According to r2SCAN+rVV10, bilayer In₂S₃ in the α-In₂Se₃ structure, fourfold sides pointing away from the interface, on the sliding path from AbBcA BaCcB to AbBcA CbAaC stacking (εxx = εyy = +2%, atomic planes listed from the bottom, A/B/C for anions and a/b/c for cations) (remark: not checked against measurements) has a unit-cell parameter frozen at the single-layer value for the imposed strain of 3.945 angstrom, a magnitude of ΔV across a lone α-In₂Se₃-type In₂S₃ layer on this lattice of 1.599 V, a change in the potential step ΔV = V(vacuum above) − V(vacuum below) of 24.6 mV, a switchable 2D polarization (half the absolute change in out-of-plane dipole moment per unit area) of 0.109 pC/m, an energy per unit area required to separate the layers of 16.28 meV/Å² and an interlayer shear strength of 409 MPa.

According to r2SCAN+rVV10, an unsupported 8-cation-layer Hf₀.₅Zr₀.₅O₂ (101) slab cleaved from the monoclinic P21/c phase (cations ordered in alternating Hf and Zr planes, 3 H₂O per surface, in-plane cell area 41 Å²) (remark: not checked against measurements) has an effective coordination number (ECoN) of cation layer 1, counted from the surface (average of the two surfaces) of 6.3, an effective coordination number (ECoN) of cation layer 2, counted from the surface (average of the two surfaces) of 6.65, an effective coordination number (ECoN) of cation layer 3, counted from the surface (average of the two surfaces) of 6.7 and an effective coordination number (ECoN) of cation layer 4, counted from the surface (average of the two surfaces) of 6.7.

According to DFT (r2SCAN), an O atom (bonded to 4 Zn at 1.90 to 2.01 Å) in amorphous In-Zn oxide (In:Zn = 1:5) (defect-free, quenched sample 6) (remark: such values missed their lab check; a learned potential made the glass) has a C_Q(¹⁷O) of 0.96 MHz and an EFG tensor asymmetry of 0.60.

According to PBEsol ΔSCF on HSE06 geometries, a Si atom (bonded to 4 O at 1.60 to 1.65 Å; 3.5 Å from the defect's centre; 4.3 Å into the amorphous SiO2 from the other interface) at interstitial H (charge +1; 6.7 Å into the amorphous SiO2 from the interface) in a stack of monoclinic HfO₂(001)/amorphous SiO₂ stack (remark: atoms' shifts narrowly missed their lab check; one small model of the interface; the frozen core made Si's shifts 12% too large in test molecules) has a Si 2p BE shift (reference: mean peak position inside the amorphous SiO₂, defect absent) of 0.76 eV, an initial-state Si 2p CLS vs. the mean line of the defect-free a-SiO₂ interior of 0.87 eV and a final-state shift ΔEFS(Si 2p) vs. the mean line inside a-SiO₂ without the defect of -0.11 eV.

At the HSE06 on r2SCAN geometries level, an In atom (bonded to 5 O at 2.08 to 2.17 Å) in amorphous In-Ga-Zn oxide (In:Ga:Zn = 4:1:1) (defect-free, quenched sample 5) (remark: such values missed their lab check, which had only other elements; a learned potential made the glass) shows a C_Q (e²qQ/h) of ¹¹⁵In of 390 MHz.

According to ωB97M-V//ωB97X-D3(BJ), gaseous CoCp(C2Me2)(CO) (name: (2-butyne)(carbonyl)(cyclopentadienyl)cobalt) has a Co 3d character of the orbital vacated on vertical ionization of 89 %, a C 2p character of the orbital vacated on vertical ionization of 6 % and a r.m.s. radius of the orbital that loses an electron on vertical ionisation of 1.0 angstrom.

At the rev-vdW-DF2 level, the band of the O-H stretch of hydrogen-bonded OH bonded to two Al (the lower in wavenumber of 2 such; one mode per cell) on a-Al₂O₃ surface at a coverage of 7.2 OH/nm² (1.1 nm² per periodic cell) (remark: not checked against measurements; one small patch, and a learned potential made the glass) shows an infrared band strength per cell for out-of-plane polarisation of 61 km/mol.

According to r2SCAN ΔSCF on r2SCAN+rVV10 geometries, a C atom (bonded to 2 H and 2 C; one of 2 alike) of intact adsorbed 3-hexyne on adsorbate-free Cu (111) facet (areal coverage of 0.67 per square nanometer) (remark: its lab check passed, but had no case like this) has a C 1s binding energy (referenced to the Fermi level, calibrated to one measured line) of 284.61 eV.

At the rev-vdW-DF2 level, cleavage of CHC* into C2* + H* on a D0₂₃ ZrAl₃(110) slab terminated by Al (remark: this method missed its lab check) shows a reaction barrier measured from the adsorbed reactant of 0.90 eV.

At the r2SCAN+rVV10//rev-vdW-DF2 level, HCOOH* dissociation to HCO* + OH* on Rh(111) with 1.9 acac/nm² preadsorbed (1.57 nm² cell, acac: acetylacetonate) (remark: the same calculation in rev-vdW-DF2 missed its lab check on clean surfaces' barriers; the slab's lower magnetic state isn't used) shows a reaction barrier measured from the adsorbed reactant of 0.34 eV and a reverse activation barrier from the separately adsorbed products of 0.54 eV.

According to DFT (r2SCAN), an In atom (bonded to 6 O at 2.10 to 2.30 Å) (the higher in coupling of 2 such) in amorphous In-Zn mixed oxide with a molar In-to-Zn ratio of 2:1 (quenched sample no. 3, free of defects) (remark: such values missed their lab check, which had only other elements; a learned potential made the glass) has a C_Q (e²qQ/h) of ¹¹⁵In of 164 MHz and an EFG tensor asymmetry of 0.66.

According to r2SCAN+rVV10, the ligand transfer F* + Sn(acac)2 → acac* + SnF(acac), which hands acac to the added Zn atom (originally bonded to 5 F) on ZnF2(110) with one added ZnF2 unit (1.65 nm² cell) (remark: this method missed its lab check on barriers; a higher saddle may lie on the way; a lower path may exist; a more strongly bound state lies off this path; the saddle covers only a later part of the step) has an effective barrier including desorption, defined as the largest rise from any state to a later state of 1.04 eV.

At the hybrid DFT (HSE06) level, Mg replacing Ge in α-quartz GeO₂ [P3₁21] (most favourable atomic arrangement for each defect charge) (remark: the supercell may bias an open shell's anisotropy; not checked against measurements) shows a rate of change of the formation energy with equibiaxial tensile strain in (001), charge -1, Fermi level at the top of the valence band of -61 meV/%, a dE_f/dε for uniaxial stress ∥ [100] (ε > 0 in tension, q = -1, EF = E_VBM, min. over orientations) of -37 meV/% and a maximum strain derivative of the defect formation energy over orientations, uniaxial tension along [100], charge state -1, Fermi level at the VBM of 3 meV/%.

At the rev-vdW-DF2 with HSE06 band edges level, Na in an interstitial position in GaAlSb₂ [P4̄m2] (ordered compound, μi set to the pure elements) (remark: a lower state may be missing; not checked against measurements) shows a formation energy for EF in the middle of the band gap of 0.22 eV and a most stable charge state with the Fermi level at midgap of 1 e.

At the PBEsol ΔSCF on r2SCAN+rVV10 geometries level, an O atom (bonded to W, and to Al of the surface) of intact adsorbed WOCl4 on clean NiAl(110) slab (areal coverage of 1.08 per square nanometer) (remark: its lab check passed, but had no case like this; partly dissociated, with a bond stretched by over 18%) shows an O 1s binding energy (referenced to the Fermi level, calibrated to one measured line) of 530.91 eV.

According to r2SCAN on r2SCAN+rVV10 geometries, a surface O atom (bonded to 3 Cu, and to Hf of the adsorbate; 0.1 Å above the adsorbate-free surface's top heavy atom) beside reacted Hf(MeCp)2Me(OMe) (split into C13H17HfO (on O) and CH3 (on Cu)) on clean Cu₂O(111) slab (areal coverage of 0.81 per square nanometer) (remark: another termination may be more stable; the surface is metastable, as it has a lower form; includes a rearrangement of the slab; other products may be lower) has a ground-state QTAIM charge of O of -1.19 e and a Bader charge of O with the core hole (hole charge included) of -0.78 e.

According to DD-r2SCAN, Ge on Si's site next to a vacancy of C in 4H-SiC [P63mc] (on the hexagonal site of Si and the quasi-cubic site of C, net spin 1 μB at charge +1 and 0 μB at charge 0) has a mass-weighted displacement ΔQ between charge states +1 and 0 of 2.01 amu^½ Å and a peak atomic displacement for the +1/0 charge-state pair of 0.16 angstrom.

According to LC-ωPBE-D3(BJ)/SMD//B3LYP-D4, the aqueous cleavage of the Si-O bond of Si(CH₂OH)(OH)₂-OSiH₃ (a cluster model of a low-k film or a silane's monolayer) by water (in neat water with 3 additional explicit waters, associative route) (remark: this method missed its lab check; the change with temperature is unreliable) has a log10 of the pseudo-first-order Eyring rate constant per bond in s⁻¹ at 80 °C in pure water of -0.7 and a log10 of the pseudo-first-order Eyring rate constant per bond in s⁻¹ at 160 °C in pure water of -0.1.

At the harmonic transition-state theory on optB88-vdW//rev-vdW-DF2 level, the reaction AlCpCl* → Al(Cp)* + Cl* on Al/Rh-terminated RhAl(110) (remark: the same calculation in rev-vdW-DF2 missed its lab check on barriers; an adsorbate's ring lies on the surface, and has nearly left its metal) shows a log10 k_fwd (s⁻¹) at 200 °C of 8.9, a log10 k_fwd (s⁻¹) at 300 °C of 9.8 and a log10 k_fwd (s⁻¹) at 400 °C of 10.5.

At the r2SCAN-D4//ωB97X-D3(BJ) level, the gas-phase oxidative addition of CH₃CH₂I to the iridium complex Ir(hfac)(CO), yielding Ir(C₂H₅)(hfac)I(CO) (hfac: hexafluoroacetylacetonate) (remark: the same calculation in ωB97M-V missed its lab check on activation energies; backside and radical paths weren't searched) shows an enthalpy of the singlet transition state relative to the separated reactants at 298 K of -85.4 kJ mol⁻¹.

According to ωB97M-V/SMD//B3LYP-D4, the third transition state in the aqueous cleavage of the Si-N bond of Si(NH2)2(OH)-NH2 (a cluster model of silicon nitride) by acid hydrolysis with H3O⁺ (3 further explicit waters, etchant at 1 mol/L, associative path; at this point: 2 H transfers) has a Si(central)–N(leaving) Wiberg index of 0.39, an intrinsic atomic orbital (IAO) charge on the Si center of 1.77 e and an IAO charge on the leaving N of -0.77 e.

According to LAK on r2SCAN geometries, a Ga atom (bonded to 4 O; to 5 O without the defect; 2.30 Å from the defect) at an O vacancy with one H 2.3 Å away (charge -1; as H on metal; the missing O was bonded to 1 In and 3 Ga; the metals nearest to the vacant site are Ga at 1.6 Å, Ga at 1.7 Å, Ga at 2.3 Å, In at 2.7 Å and Ga at 3.3 Å) in amorphous In-Ga oxide (In:Ga = 1:2) (remark: such values missed their lab check; a learned potential made the glass; metals trap two of the electrons, and in HSE06 such forms are almost never as stable as charge +1) has a gallium-71 quadrupolar coupling C_Q of 31.4 MHz.

According to r2SCAN ΔSCF on r2SCAN+rVV10 geometries, a surface C atom (bonded to 3 C, and to Si of the adsorbate; 0.1 Å above the adsorbate-free surface's top heavy atom) beside reacted SiH4 (split into SiH3 (on C) and H (on C)) on bare diamond(100) with an (2×1) reconstruction of symmetric dimers (areal coverage of 0.99 per square nanometer) (remark: its lab check passed, but had no case like this; other products may be lower) has a BE(C 1s) relative to E_vac of the surface prior to adsorption (single-line experimental calibration) of 290.13 eV, an EB(C 1s) − EB(substrate C 1s) of -0.82 eV, an initial-state component of the C 1s binding energy shift with respect to the substrate line of -0.71 eV and a final-state (screening) contribution to the C 1s binding energy shift from the substrate line of -0.11 eV.

At the rev-vdW-DF2//r2SCAN+rVV10 level, initially bare Si(111)-(2×2) adatom–rest-atom surface after adsorption of 5.9 HCl per nm² (1.53 nm² slab cell) (remark: a rebuilt layer, which a real surface needn't reach; r2SCAN+rVV10 missed its lab check on level shifts) shows a vacuum level shift relative to the unmodified surface, referenced to the electrostatic potential deep in the slab of 0.40 eV.

According to DFT (r2SCAN), a Ga atom (bonded to 4 O at 1.81 to 1.97 Å) in amorphous Ga-Zn mixed oxide with a molar Ga-to-Zn ratio of 1:1 (quenched sample no. 8, free of defects) (remark: such values missed their lab check; a learned potential made the glass) has a gallium-71 quadrupolar coupling C_Q of -20.3 MHz and an EFG tensor asymmetry of 0.88.

According to DFT (PBEsol), wurtzite-structure GaN containing 16.7 at.% calcium and 16.7 at.% zirconium relative to total cations ((0001) film, εxx = εyy = -2%, single SQS cell (Ga₃₂Ca₈Zr₈N₄₈), single ferroelectric domain) (remark: not checked against measurements) has an elastic tensor component C11 of 239 GPa, an elastic tensor component C12 of 127 GPa, an elastic tensor component C13 of 114 GPa, an elastic tensor component C33 of 245 GPa and an elastic tensor component C44 of 50 GPa.

According to harmonic transition-state theory on optB88-vdW//rev-vdW-DF2, the reaction H₂* → 2 H* on Ni/Si-terminated NiSi(111) precovered with 6.9 Cl per nm² (slab cell with a surface area of 1.16 nm²) (remark: the same calculation in rev-vdW-DF2 missed its lab check on clean surfaces' barriers; the layer rearranges into a higher form than its reference, and a lower one may exist; DFT didn't follow the whole path) has a log10 of the reverse rate constant in s⁻¹ at 300 °C, per site at unit coverages of 9.1.

According to rev-vdW-DF2, Ni(CH₂CHCH₂)₂ on Si-terminated NiSi₂(111) with 7.8 Cl atoms per nm² preadsorbed (slab cell with a surface area of 1.15 nm²) (remark: a rough estimate, and no saddle; the path's top lies elsewhere) has an adlayer penetration energy, referenced to the gas-phase molecule of 1.75 eV.

According to r2SCAN+rVV10, the etch step *OH + *OH → *O + H2O(g) (H2O forming from OH and a neighbouring OH; once the site has reacted with 2 HBr) on bixbyite-structured Y₂O₃ (111) surface without adsorbates (A_cell = 1.94 nm²) has a vacuum-aligned highest occupied level of the product slab, free of gaseous products of -6.20 eV, an E_LUMO − E_vac of the slab (after the step, any gaseous product desorbed) of -2.87 eV and a shift in the out-of-plane dipole per cell relative to the pre-step surface (positive toward vacuum, after reaction and loss of any volatile product) of -0.31 e Å.

According to LAK on r2SCAN geometries, an In atom (bonded to 6 O; to 5 O without the defect; 3.16 Å from the defect) at interstitial H (charge -1; as a hydroxyl; nearest metals Ga at 2.7 Å, Zn at 2.7 Å, In at 2.8 Å, In at 3.0 Å and In at 3.2 Å) in In-Ga-Zn oxide (amorphous, 10:1:1 metal atomic ratio) (remark: such values missed their lab check, which had only other elements; a learned potential made the glass; it may ionize in a larger cell; metals trap two of the electrons, and in HSE06 such forms are almost never as stable as charge +1; includes a lasting rearrangement of the glass) has a C_Q (e²qQ/h) of ¹¹⁵In of 222 MHz.

At the RPBE//rev-vdW-DF2 level, cyclo[C(O)CCH₂CHCCCH₂CH₂]* + * → cyclo[C(O)CCHCHCCCH₂CH₂]* + H* over Ir(100) (remark: not checked against measurements) shows a reaction energy with each species adsorbed separately of -0.06 eV.

At the r2SCAN with a full core hole level, the O atom (of those within 4 Å) whose 1s level changes most at an O vacancy (charge +2) in amorphous In-Ga-Zn oxide (In:Ga:Zn = 2:1:3) (remark: such values missed their lab check; a learned potential made the glass; some sites include a lasting rearrangement of the glass) shows a mean O K-edge centroid energy for O bonded to 1 In, 1 Ga and 2 Zn (5 sites, 528–548 eV window, 1 eV broadening, calibrated against the experimental ZnO peak) of 538.60 eV, a normalized first moment of the O K-edge XAS (528 to 548 eV, 1 eV broadening, aligned to the measured ZnO peak), averaged across the 7 sites with bonds to 1 In and 3 Zn of 538.41 eV, a site-averaged O K-edge onset shift ΔE_onset (30 sites, relative to the same atom in the defect-free cell) of -0.15 eV, an O K-edge absorption onset shift relative to the same atom without the defect, minimum over 30 sites of -1.16 eV, a maximum signed shift among 30 sites of the O K-edge NEXAFS onset from that of the same atom in the defect-free cell of 0.50 eV and a standard deviation (1σ) of the O K-edge absorption onset shift over 30 sites of 0.36 eV.